First-principles data

Q: What does DFT (r2SCAN) give for LaPd2As2 [P4/mmm]?
A: The total magnetic moment per atom is 0.0 μB per atom.

Task: estimate the r²SCAN+D4 result for (PSCl3)(SCl3)(PCl6) [P3m1].
Answer: total magnetic moment per atom 0.0 μB per atom

Task: estimate the r²SCAN+rVV10 result for hexagonal CsNO3 [P63mc].
Answer: total magnetic moment per atom 0.0 μB per atom

Task: estimate the optB88-vdW result for cubic AcN [Fm-3m].
Answer: total magnetic moment per atom 0.0 μB per atom

Q: What does r²SCAN+rVV10 give for PrBO3 [Pnma] (remark: 4f moments left out)?
A: The total magnetic moment per atom is 0.0 μB per atom.

Task: estimate the DFT (r2SCAN) result for monoclinic HfWO4 [P21/c].
Answer: total magnetic moment per atom 0.0 μB per atom

Q: What does DFT (r2SCAN) give for trigonal RbNa(BF4)2 [P-3]?
A: The total magnetic moment per atom is 0.0 μB per atom.

Task: estimate the DFT-PBE result for Fe5B2 [C2/c].
Answer: total magnetic moment per atom 1.4 μB per atom

Q: What does DFT (r2SCAN) give for tetragonal MnFe3As2 [P4mm]?
A: The total magnetic moment per atom is 0.0 μB per atom.

Task: estimate the DFT-PBE result for cubic Ar2NaSbF6 [Fm-3m].
Answer: total magnetic moment per atom 0.0 μB per atom

Task: estimate the DFT (r2SCAN) result for cubic Ni2BeP [Fm-3m].
Answer: total magnetic moment per atom 0.0 μB per atom

Q: What does r²SCAN+D4 give for NbS2Cl2 [C2/m]?
A: The total magnetic moment per atom is 0.0 μB per atom.

Task: estimate the DFT-PBE result for Tm2Pt [Pnma] (remark: 4f moments left out).
Answer: total magnetic moment per atom 0.0 μB per atom

Task: estimate the r²SCAN+D3 result for PNH3Br3 [Cm].
Answer: total magnetic moment per atom 0.0 μB per atom

Task: estimate the DFT-PBE result for tetragonal Lu2HfO4Br2 [I4/mmm].
Answer: total magnetic moment per atom 0.0 μB per atom

Task: estimate the optB86b-vdW result for monoclinic Cd(NH3)(NH2)I [Cm].
Answer: total magnetic moment per atom 0.0 μB per atom

Task: estimate the r²SCAN+U result for orthorhombic BaNiO2 [Pmmm].
Answer: total magnetic moment per atom 0.0 μB per atom

Task: estimate the hybrid DFT (HSE06) result for tetragonal Li2CaZrO4 [I-4m2].
Answer: total magnetic moment per atom 0.0 μB per atom

Task: estimate the DFT (r2SCAN) result for monoclinic Rb2CoGaS4 [C2].
Answer: total magnetic moment per atom 0.0 μB per atom

Task: estimate the DFT (r2SCAN) result for tetragonal Be3As2 [P-4m2].
Answer: total magnetic moment per atom 0.0 μB per atom

Q: What does r²SCANh give for chalcopyrite MgSiAs2?
A: The total magnetic moment per atom is 0.0 μB per atom.

Q: What does hybrid DFT (HSE06) give for lakargiite (CaZrO3)?
A: The total magnetic moment per atom is 0.0 μB per atom.

Q: What does DFT (r2SCAN) give for orthorhombic Pt2NiSi [Fmmm]?
A: The total magnetic moment per atom is 0.0 μB per atom.

Q: What does r²SCAN+U give for K2MnCl5 [Pnma]?
A: The total magnetic moment per atom is 0.0 μB per atom.